Computed values

InAs (F-43m) with Sc on 3.12% of the In sites (5.6×10²⁰ cm⁻³), periodic array of neutral dopants, at the undoped r2SCAN+rVV10 lattice, no spin-orbit coupling
functional: r2SCAN
remark: the same calculation in HSE06 missed its lab check
computed dopant-induced band-gap change ΔE_g between host-derived band edges: 0.171 eV

alpha-cristobalite SiO₂ (101) surface carrying 4.9 × 10¹⁴ single silanols/cm², band of the Si-O stretch of OH bonded to Al and Si (one mode per cell) at the reacting site after the step O-SiMe3* + AlMe2(OiPr) → O-AlMe(OiPr)* + SiMe4 (earlier: SiMe3(NMe2) binds at O-H and loses NMe2 as HNMe2), cell covering 1.6 square nanometres
functional: rev-vdW-DF2
remark: the product may have lower forms
mean length of the bonds involved in the stretch: 1.703 Å

non-crystalline In–Ga–Zn oxide with [In]:[Ga]:[Zn] = 2:3:1, O atom (neighbours Ga at 1.90 Å (which has 6 O), Ga at 1.93 Å (5 O), In at 2.10 Å (6 O)), defect-free, melt-quenched sample 2, broadened by 1 eV, energy scale aligned to the experimental peak of ZnO
functional: r²SCAN with half a core hole
remark: not checked against measurements; a learned potential made the glass
X-ray absorption cross-section σ at O K-edge peak 1 of 4: 0.56 Mb
σ_peak (O K-edge, 2nd of 4 peaks): 1.05 Mb
σ_peak (O K-edge XAS, peak 3 of 4): 0.99 Mb
σ_peak (O K-edge, peak 4 of 4): 1.20 Mb

the reaction SiH3CH3* → SiH2CH3* + H* on Si-terminated C54-TiSi2(111) precovered with 5.9 I per nm², 1.36 nm² cell
functional: rev-vdW-DF2
remark: the layer has a lower arrangement that the search missed; the layer rearranges into a higher form than its reference, and a lower one may exist
d(Si–H) at the transition state for the bond being cleaved: 2.15 Å
imaginary frequency of the transition state (magnitude, rigid slab): 348 cm⁻¹
net Bader charge of the adsorbate at the transition state: -0.68 e
ZPE correction to the forward barrier: -0.08 eV

intermediate in the aqueous cleavage of the Si-O bond of Si(OH)2-O in the ring Si(OH)2O(SiH2O) (a cluster model of strained SiO2) by water (helped by NH3), 3 further explicit waters, etchant at 1 mol/L, associative path; at this point: adduct
functional: B3LYP-D4/C-PCM
internuclear distance of the scissile Si–O bond to the leaving group: 2.000 Å

isolated Pt adatom on Rh(111) under 3% biaxial compressive strain
functional: transition-state theory on RPBE with PBEsol's prefactor
remark: not checked against measurements; only a scale, as the barrier is under 3 kT
single-path hopping rate in the most favorable direction at 400 °C: 8e+10 s⁻¹

gas-phase dissociation Hf(NMe2)3(SMe)⁺ → Hf(NMe2)2(SMe) + NMe2⁺ (rearranged)
functional: ωB97M-V//ωB97X-D3(BJ)
remark: not checked against measurements
dissociation energy at 0 K: 2.74 eV

the gas-phase abstraction MoH2(EtCp)2 + O → MoH(EtCp)2 + OH
functional: PBE0-D3(BJ)//ωB97X-D3(BJ)
remark: the same calculation in ωB97M-V missed its lab check on transition metals' reaction enthalpies
Δ_rH(298 K): -152.1 kJ/mol